Calculated properties

gas-phase dissociative electron attachment e⁻ + V(O)Me → VMe⁻ + O / r²SCAN-D4//ωB97X-D3(BJ) (remark: not checked against measurements) / reaction threshold energy from thermochemistry at 0 K: 6.12 eV
gaseous pyridine, C atom (bonded to H, N and C; one of 2 alike), free molecule / r²SCAN+rVV10 / length of the C–H bond: 1.09 Å / length of the C–N bond: 1.33 Å / bonded C–C distance: 1.39 Å
hydroxylated monoclinic ZrO2(-111), with 2.3 terminal OH, 2.3 bridging OH and 2.3 H2O per nm², band of the O-H stretch of OH bonded to Zr (3 modes per cell), 1.3 nm² cell / GGA-PBEsol / d_avg of the bonds involved in the stretching mode: 0.973 Å
rutile MgF2 (P42/mnm), Sb on Mg's site / r²SCAN / no. of unpaired electrons for defect charge -3: 0.0 / local magnetic moment on the Sb atom in charge state +2, within its PAW sphere: 0.35 Bohr magnetons / local magnetic moment on the Sb atom in charge state 0, within its PAW sphere: 0.40 Bohr magnetons / local magnetic moment on the Sb atom in charge state -2, within its PAW sphere: 0.36 Bohr magnetons
Fe_6 cluster on monolayer MoS2, energetically preferred 3D or upright adsorption geometry / r²SCAN+rVV10 / smallest Fe-Fe separation within the cluster: 2.28 Å / minimum distance to surface S atoms: 2.16 Å / overall charge state of the cluster from Bader charge analysis: 1.49 e / total Hirshfeld spin moment of the cluster: 16.3 Bohr magnetons / adhesion energy of the cluster to the support, without cluster relaxation energy (positive = attractive): 3.54 eV
otherwise H-terminated Ge(110), band of the Ge-H stretch of GeH bonded to three Ge (2 modes per cell) at the reacting site after the step SiH2Cl2(g) → SiHCl2* + H* (at two bonded surface atoms (bare Ge and bare Ge)), supercell cross-section 1.4 nm² / r²SCAN+rVV10 (remark: the product may have lower forms) / harmonic wavenumber of the lowest mode in the band: 2056 1/cm / harmonic wavenumber of the highest mode in the band: 2068 1/cm
activated complex for hydrogen diffusion into the silicon-terminated (111) face of NiSi2, between the most stable absorbed states of H at depths ≤ 2.58 Å and 2.58–5.16 Å, at 2.0 atoms/nm² / rev-vdW-DF2 / Δz of H from the topmost clean-surface atoms (positive outward): -4.73 Å / closest hydrogen–silicon contact distance: 1.73 Å / closest hydrogen–nickel contact distance: 1.97 Å / partial charge on H from Bader analysis: -0.44 e
Y in place of Hf at the 180° domain wall on (010) in polar orthorhombic (Pca21) HfO2, with the tetragonal pattern reversed and the polar layers in register, which is locally Pbca, at +1% biaxial strain across the polar axis, charge -1, defect at (0, 0, 0) of the non-polar parent's cell, one defect per 53 Å² of wall, wall moving with oxygen crossing the cation plane / r²SCAN+rVV10 (remark: not checked against measurements; uncorrected for its images' field, which can attract the wall) / activation energy for the domain wall to step through the defect (easier direction): 0.937 eV / barrier to the wall stepping through the defect in the less favorable direction: 0.966 eV / maximum cumulative energy rise as the domain wall passes the defect, easier direction: 0.937 eV / overall barrier to wall passage through the defect, higher-barrier direction: 0.966 eV
H-covered AlN(000-1), reaction Al(CH3)3(g) + H* → Al(CH3)2* + CH4(g) (exchange with a surface group; the molecule's C atom bonds to the surface group's H atom, and the rest of the molecule stays on the surface) at a surface N atom, H on three top atoms in four, 1.00 nm² cell / ωB97M-V//r²SCAN+rVV10 (remark: not checked against measurements) / E_a from the adsorbed state: 1.52 eV / ΔE_TS with reactants at infinite separation as reference: -0.79 eV / energy barrier of the reverse surface reaction, from adsorbed products: 1.12 eV
metathesis reaction IrF6(g) + SiH3N(CH3)2(g) → Ir(N(CH3)2)F5(g) + SiH3F(g) / ωB97M-V//ωB97X-D3(BJ) / Eckart tunneling factor at the highest transition state (100 °C, quartet path): 1 / Eckart tunneling factor at the highest transition state (200 °C, quartet path): 1 / Eckart tunneling factor at the highest transition state (300 °C, quartet path): 1 / Eckart tunneling factor at the highest transition state (400 °C, quartet path): 1
NH2- and NH-covered beta-phase Si3N4(0001) (6.0 and 6.0 per nm², respectively), Cl atom (bonded to Si; Cl-Si 2.04 Å; one of 4 alike) of intact adsorbed Si2Cl6, surface coverage 0.67 nm⁻² / r²SCAN+rVV10 / height h above the top non-H atom of the adsorbate-free slab: 5.0 Å
reaction of [Hf(OH)2(H2O)6]²⁺ with C2H5NO2 in water to give [Hf(C2H5NO2)(OH)2(H2O)3]²⁺ and 3 H2O, ligand, in any protonation state: glycinate / ωB97M-V/SMD//B3LYP-D4 with 12 explicit outer waters plus a DLPNO-CCSD(T) correction found without them (remark: not checked against measurements, and ωB97M-V/SMD's mean absolute error on binding constants is 1.8 log units) / log_10 K (25 °C): 6.8
native oxide of tungsten, modeled as amorphous WO3 with 4.1 OH per nm², reaction O-H* + MoCl5 → O-MoCl4* + HCl, simulation cell cross-section 1.46 nm² / HSE06-D3(BJ)//r²SCAN+rVV10 (remark: r2SCAN+rVV10 missed its lab check on barriers; a lower path may exist; one patch of a glass that a learned potential made) / activation barrier relative to the adsorbed state: 1.22 eV / ΔE‡ relative to the separated reactants: -0.25 eV
clean Si(111)-2×2 with adatoms, band of the umbrella of CH3 bonded to Si (one mode per cell) at the reacting site after the step SiH3CH3(g) → SiH2CH3* + H* (at an adatom and the nearest rest atom (bare Si and bare Si)), 1.5 nm² cell / GGA-PBEsol (remark: not checked against measurements; the product may have lower forms; rough, from few k-points) / in-plane IR intensity per cell (x + y): 0.4 km/mol
the gas-phase dissociation TiCl4(NCMe) → TiCl3(NCMe) + Cl, NCMe: acetonitrile / r²SCAN-D4//ωB97X-D3(BJ) (remark: not checked against measurements) / bond dissociation energy at 0 K: 3.46 eV
gaseous AsH2(OH), name: hydroxyarsine / r²SCAN-D4//ωB97X-D3(BJ) (remark: not checked against measurements; more diffuse functions might bind the anion more; the ion is at best metastable) / adiabatic electron affinity: -0.23 eV / anion vertical electron detachment energy (VEDE): 0.30 eV